Simulation summary

crystal & case & functional & remark & result \\
\hline
clean Ru(0001) & ordered monolayer of the thiol C6H5F9S (R-SH → RS* + ½ H2, R = 1H,1H,2H,2H-perfluorohexyl), 2.65 × 10¹⁴ molecules/cm², 1 per cell & optB88-vdW on rev-vdW-DF2 geometries & not checked against measurements; noisy by about 0.05 eV & work function of the surface without the monolayer 5.33 eV \\
Er-substituted m-phase HfO2 (P21/c) with an Er cation fraction of 6.25% and a compensating O-vacancy fraction of 1.56% & coherent with the (001) plane of the polar phase at -2% biaxial strain, in its own most stable orientation, one SQS supercell (Hf30Er2O63) & r2SCAN+rVV10 & not checked against measurements & ΔE vs. polar Pca21 film -19.2 meV per formula unit \\
amorphous mixed oxide of indium, gallium and zinc in the atomic proportions 3:2:1 & O atom (bonded to 2 In and 1 Ga; to 2 In and 2 Ga without the defect; 2.76 Å from the defect) at an O vacancy (charge 0; the missing O was bonded to 1 In, 1 Ga and 1 Zn; nearest metals Zn at 1.6 Å, Ga at 1.6 Å, In at 2.2 Å, Ga at 3.2 Å and Ga at 3.7 Å) & r2SCAN & not checked against measurements; a learned potential made the glass; with the core hole its sign may differ & O 1s binding energy shift in the initial-state approximation, relative to the O mean in the pristine film -0.41 eV; ΔEB(O 1s, initial state) with respect to the same site in the defect-free cell -0.40 eV \\
hydroxylated monoclinic HfO2(-111), with 2.3 terminal OH and 2.3 bridging OH per nm² & reaction O-H* + Ga(NMe2)3 → O-Ga(NMe2)2* + HNMe2 (first ligand exchange), 1.31 nm² cell & transition-state theory on r2SCAN+rVV10 & this method missed its lab check on barriers; the reference surface relaxed to a lower form; the surface rearranged as it relaxed & log10[k(100 °C)/s⁻¹], starting from the adsorbed state 8.4; log10[k(200 °C)/s⁻¹], starting from the adsorbed state 9.5; log10[k(300 °C)/s⁻¹], starting from the adsorbed state 10.2; log10[k(400 °C)/s⁻¹], starting from the adsorbed state 10.7 \\